compound; symmetry; theory; remark; mixing enthalpy with respect to I4/mmm Sr₃V₂O₇ and I4/mmm Ca₃V₂O₇ [meV per atom]
Sr3Ca3V4O14; Cmmm; PBEsol; doubtful: the cell and its end members may not have kept one structure; 8.250